With r²SCAN+U, we obtain for Cr2(PO4)(P2O7) (C2/c, no. 15) a volume of 11.9 Å^3/atom.
With r2SCAN, we obtain for Li3NbO4 (I4/mmm, no. 139) an effective mass of electrons in the (001) plane of 0.36 mₑ and an effective electron mass in the c direction of 38 mₑ.
Calculations on Ca3LaIr (C2/m, no. 12) with r2SCAN yield a G of 14.1 GPa, an E-modulus of 36.2 GPa, a lateral contraction ratio ν of 0.28, a mass density of 4.31 g cm⁻³, a bulk modulus of 27.3 GPa and an elastic anisotropy (universal index) of 0.45.
Calculations on TaCrP (P-62m, no. 189) with r2SCAN yield a mean net atomic charge of Ta from Bader analysis of 1.18 e, a mean net atomic charge of Cr from Bader analysis of 0.50 e and a mean net atomic charge of P from Bader analysis of -1.68 e.